Substitutional Cu on the Co site (Cu(Co)) in CoAg2Al2 (R3m, #160) (site fraction 1/7) was studied in r²SCAN, where its substitutional energy equals -0.11 eV.
Within PBEsol, a film with its surfaces parallel to the (010) planes of CdNiF4 (thickness ≈ 10 Å, indexed as {110} in the underlying tetragonal cell, Br substituted for the outermost F) is found to have a density of states within about 0.2 eV of the Fermi energy of 0.136 states/eV per atom, a spin polarisation of the electronic states near the Fermi level of -39.50 % and a maximum site-projected spin moment of 1.650 μ_B.
Within r2SCAN-L, a neutral Se interstitial (Se(i)) in Pt2Se3 (C2/m, #12) (30-atom simulation cell, Se-rich chemical potentials) (remark: doubtful: it includes the strain energy of another functional's geometry) is found to have a defect formation enthalpy ΔHf of 2.75 eV.
LaYAgAl(110) (P4mm, #99) (5.0 Å thick) was studied in r²SCAN, where its mean distance to the closest neighbouring atom equals 2.980 Å, its separation of the film's two opposite outermost atomic planes equals 2.849 Å and its minimum atomic pair distance r_min equals 2.883 Å.
Within AM05, Pb4GeTe5 (I4, #79) is found to have a calculated min. direct gap of 0.957 eV.
Within r²SCAN, substitutional In on the Si site (In(Si)) in Ta5B2Si (Fmmm, #69) (site fraction 1/4) is found to have a substitutional energy of 3.44 eV.
Within r²SCAN, Ga6Al2NP7 (Cm, #8) is found to have a cell parameter a of 6.566 Å, a unit-cell edge length b of 3.790 Å and a lattice parameter c of 24.80 Å.
Within HSE06, the (010) surface of YGe2NbO6 (Amm2) (9.3 Å film) is found to have an ionisation energy of 6.88 eV.
Within r²SCAN, substitutional In on the Al site (In(Al)) (site 6 of 10) in AgAl5 (P3m1, #156) (site fraction 1/40) is found to have a density of states within about 0.4 eV of the Fermi energy of 0.348 states/eV per atom.
Within PET-OMat-S (machine-learned potential), Ta3IrRu3Al (I4mm) (remark: doubtful: the cell and its end members may not have kept one structure) is found to have a mixing energy relative to Ta3Ru4Al and Ta3Ir4Al in the P4/mmm structure of 33.40 meV/atom.
LiSc2RuO6 (P2_1/c, #14) was studied in vdW-DF2 (remark: not the ground state), where its maximum site-projected spin moment equals 1.942 μ_B.
Within PBEsol, SrRhAs(11-20) (P6_3/mmc, #194) (4.2 Å thick) is found to have a work function Φ of 3.42 eV.
Within r²SCAN, substitutional Cd on the Sc site (Cd(Sc)) in Sc2SbBi (P6_3/mmc, #194) (site fraction 1/16) is found to have a cell parameter a of 4.224 Å, a lattice parameter c of 13.82 Å, an average of the 6 shortest interatomic distances from the doping site of 3.050 Å and an atomic volume change ΔΩ/Ω0 of 0.620 %.
Within r²SCAN, Fe6PtNi5 (Cmmm, #65) is found to have a cell parameter a of 3.596 Å, a unit-cell edge length b of 10.82 Å and a lattice parameter c of 7.186 Å.
Within HSE12, Mg6Pt2Ag(10-10) (P-3m1, #164) (15.9 Å thick) (remark: doubtful: it includes the strain energy of another functional's geometry) is found to have a surface formation energy of 1.04 J/m2.
Substitutional Ge on the Sn site (Ge(Sn)) in SnB2O3F2 (P31m, #157) (site fraction 1/8) was studied in vdW-DF (remark: doubtful: it includes the strain energy of another functional's geometry), where its substitutional energy equals 0.72 eV.
Ge2O3 (R-3) was studied in r2SCANh, where its calculated E_gap equals 3.82 eV.
Neutral antisite Te on the Zn sublattice (Te(Zn)) (site 4 of 6) in Zn6S4SeTe (Cm, #8) (supercell size: 36 atoms, reference: pure elements) was studied in r²SCAN, where its defect formation enthalpy ΔHf equals 4.34 eV.
Al substituting for Sn (next to 6 Nb and 6 Sn) in Nb3TiC2Sn2 (P3m1) (1 in 8) was studied in MS-B86bl, where its density of states within about 0.4 eV of the Fermi energy equals 0.512 states/eV per atom.
double perovskite MgLa2PtO6 was studied in LDA (remark: doubtful), where its average electron effective mass equals 1.92 m_e.
The neutral S vacancy (V(S)) (next to 2 Mo and 1 Ti) in a sheet of TiMoReS6 (simulation box of 27 atoms) was studied in PBEsol, where its density of states within about 0.4 eV of the Fermi energy equals 0.289 states/eV per atom.
Substitutional Si on the Ge site (Si(Ge)) in Ni2ZrGe2 (I4/mmm, #139) (site fraction 1/10) was studied in PET-MAD-S 1.6 (machine-learned potential), where its substitutional energy equals -0.68 eV.
P substituting for S (site 4 of 4) in ZrSn3S8 (P-3m1) (1 in 24) was studied in optB88-vdW+SOC, where its total spin moment ms of the cell equals 1 μ_B, its maximum site-projected spin moment equals 0.263 μ_B and its maximum on-site orbital magnetic moment (absolute value) equals 0.001 μ_B.
Within PBEsol, the neutral Fe vacancy (V(Fe)) in TiFeSi (Pnma, #62) (simulation box of 24 atoms) is found to have a density of states within about 0.4 eV of the Fermi energy of 0.674 states/eV per atom.
Within PBEsol, substitutional Na on the Ba site (Na(Ba)) (site 2 of 2) in hexagonal BaFeO3 (site fraction 1/6) is found to have a substitutional energy of 4.14 eV.
Mg3Zn5S7Se (P3m1, #156) was studied in HSE06, where its calculated largest Eg near the Fermi energy equals 2.917 eV and its calculated occupied-unoccupied gap equals 2.917 eV.
Within r2SCAN+D3(BJ), CdHg3O4 (Pm, #6) is found to have an average nearest-neighbor distance around Hg (CN = 2) of 2.083 Å and an average nearest-neighbor distance around Cd (CN = 2) of 2.168 Å.
Within HSE06, substitutional Si on the Al site (Si(Al)) in TaRuCoAl (F-43m, #216) (site fraction 1/8) is found to have a substitutional energy of 0.15 eV.
Substitutional Zn on the Fe site (Zn(Fe)) in Ta4FeP (P4/mcc, #124) (site fraction 1/4) was studied in PBEsol, where its density of states within about 0.4 eV of the Fermi energy equals 0.812 states/eV per atom.
The (001) surface of Au6Ag5In (Immm) (18.2 Å film) was studied in r²SCAN, where its density of states within about 0.2 eV of the Fermi energy equals 0.277 states/eV per atom.
Within r²SCAN, Al substituting for Co in Fe7Co (Pmmm) (1 in 4) (remark: doubtful: it includes the strain energy of another functional's geometry) is found to have a substitutional energy of -0.24 eV.
ZnInPS (R3m, #160) was studied in r2SCAN+D3(BJ), where its E_form equals -0.63 eV atom⁻¹.